Computed values

r2SCAN meta-GGA predicts that Nb₄Mn₅Al (space group P4/mmm) has a site-projected magnetic moment of Al of -0.11 μ_B.

r2SCAN+rVV10 gives NpOCl (space group R-3m) a mean atoms-in-molecules (AIM) charge on Np of 2.10 e, a mean atoms-in-molecules (AIM) charge on O of -1.36 e and a mean atoms-in-molecules (AIM) charge on Cl of -0.73 e.

r2SCAN+rVV10 predicts that Cs2TlSbCl6 (space group Fm-3m) has an electron DOS mass mde of 1.1 m_0, a Nc at 300 K of 2.8e+19 cm⁻³, an E_CB2 − E_CB1 of 0.00 eV, a mh* of 0.16 m_0, a mh* (DOS) of 0.16 m_0 and a VB effective density of states at 300 K of 1.6e+18 cm⁻³.

r2SCAN+U predicts that Sr₃LaMn₄O₁₂ (space group Im3̄m) has a La 5d PDOS per atom integrated over occupied states of 1.1, an occupied La 5d band center relative to the Fermi level of -3.43 eV, a La 4f PDOS per atom integrated over occupied states of 0.2, an occupied La 4f band center relative to the Fermi level of -2.40 eV, a Mn 3d PDOS per atom integrated over occupied states of 4.8 and an occupied Mn 3d band center relative to the Fermi level of -4.57 eV.